{"formula": "Ba2P2TeO9", "sg": "P-1, #2", "case": "(0 0 1) surface, top layer Te, then O", "xc": "r2SCAN meta-GGA", "Δz of surface Te (positive away from the slab center) [Å]": -0.29}
{"formula": "La2Zn2O5", "sg": "Pnma", "case": "O vacancy, site 8d at 0.21 0.52 0.29", "xc": "r2SCAN with HSE06 band edges", "remark": "further charges may be stable", "zero-phonon line energy E_ZPL for capture of a hole by the defect with charge 0 [eV]": 2.08, "Franck–Condon relaxation energy on hole trapping by the 0 charge state [eV]": 1.57, "average phonon energy ⟨ħω⟩ for hole trapping at a defect of charge 0 [meV]": 22, "lower limit of the Huang-Rhys parameter for hole capture at q = 0": 70.9, "classical barrier ΔEb for non-radiative hole capture in the 0 charge state [eV]": 0.04}
{"formula": "RbKS", "sg": "Pnma, #62", "case": "point defect v_K[0], potassium-rich environment", "xc": "r2SCAN+rVV10", "E_form [eV]": 2.94}
{"formula": "zinc-blende ZnSe", "sg": "F-43m", "case": "Cl on Se's site next to In on Zn's site", "xc": "HSE06 hybrid DFT", "pairing energy (p-type limit, EF = Ev, energy released on pairing) [eV]": -0.58, "pairing energy (EF = Ev + Eg/2, energy released on pairing) [eV]": -0.58, "pairing energy (n-type limit, EF = Ec, energy released on pairing) [eV]": 1.01, "pairing energy (neutral defects, energy released on pairing) [eV]": 1.01}